DFT results

With r²SCAN+D3(BJ), we obtain for GaTlSSe (space group P-6m2) a volume of 26.2 Å³/atom.
Calculations on magnesium germanium nitride (MgGeN₂) (space group P3m1) (-2.25% biaxial strain in (0001), no Poisson relaxation) with PBEsol (remark: doubtful) yield a shortest distance from N to its first shell of neighbours of 1.763 Å.
Calculations on Zr2Ti3N5 (space group C2/m) (+1.2% uniaxial strain along [001]) with SevenNet-l3i5 (machine-learned potential) yield an energy relative to the unstrained cell of 1.405 meV/atom and a uniaxial stress, positive in tension of 3.515 GPa.
With PET-OMAD-S (machine-learned potential), we obtain for Cs₃BrI₂ (space group C2/m) a formation energy of -1.73 eV/atom.
Calculations on ordered TiSi₀.₂₅Ge₀.₇₅ (space group Cm) with MACE-MPA-0 (machine-learned potential) yield a shear modulus (Hill average) of 46.51 GPa and a Young's modulus (Hill average) of 121.7 GPa.
Calculations on Zr₂LuKO₆ (space group Pmm2) with r²SCAN yield a formation energy of -3.37 eV/atom.
Calculations on ScCdInO4 (space group R3m) (at 7.5 GPa) with HSE06+D3(BJ)-ATM yield a theoretical band gap of 2.87 eV.
Calculations on AlGaInSb₃ (space group P3m1) with PBE yield a formation energy of -0.14 eV/atom.
With r²SCAN, we obtain for CuCoZr₂ (space group Pm) (under uniaxial strain of +1.5% in the [001] direction, other dimensions fixed) a density of states within about 0.2 eV of the Fermi level of 0.785 states/eV per atom and a mean Fermi velocity of 2.479 10⁵ m/s.
With PBEsol, we obtain for silver gallium telluride (AgGaTe₂) (space group I-42d) a shear modulus (Hill average) of 18.12 GPa, a Young's modulus (Hill average) of 48.41 GPa, an elastic constant C11 of 65.69 GPa, an elastic constant C12 of 41.67 GPa and an elastic constant C13 of 41.48 GPa.
Calculations on polar orthorhombic hafnium oxide (space group Pca2₁) ((001) in-plane biaxial strain of +1.5%) with CHGNet 0.3.0 (machine-learned potential) yield an energy relative to the unstrained cell of 4.632 meV/atom and a mean in-plane stress, positive in tension of 4.162 GPa.
Calculations on TiWO₄ (space group I-4m2) ((001) in-plane biaxial strain of +3%) with rSCAN yield a density of states within about 0.2 eV of the Fermi level of 0.412 states/eV per atom, an energy relative to the unstrained cell of 38.99 meV/atom and a mean in-plane stress, positive in tension of 18.23 GPa.
Calculations on MgGaInO₄ (space group R3m) with SevenNet-l3i5+D3(BJ) (machine-learned potential) yield a volume of 11.8 Å³/atom.
Calculations on TiZrGe₄O₁₂ (space group C2) (sheared by +2.4% between the [001] and [010] axes) with rigid-ion Morse (force field) yield an energy relative to the unstrained cell of 1.479 meV/atom and a shear stress of 1.453 GPa.
Calculations on ordered Ge₀.₁Si₀.₉ (space group R3m) with PBEsol yield a theoretical band gap of 0.42 eV.
Calculations on copper indium oxide (CuInO₂) (space group P-6m2) (same cell size and shape as CuScO₂) with PBEsol yield a density of states within about 0.2 eV of the Fermi level of 0.466 states/eV per atom, a mean Fermi velocity of 2.551 10⁵ m/s and a largest spin moment on one atom of 0.000 μB.